DFT results

At the PBEsol+SOC level, ZnCuCd₂O₄ [No. 111] (remark: doubtful: the cell and its end members may not have kept one structure) shows a mixing energy relative to Cd₃ZnO₄ and Cu₃ZnO₄ in the P4̄3m structure of 43.34 meV atom⁻¹.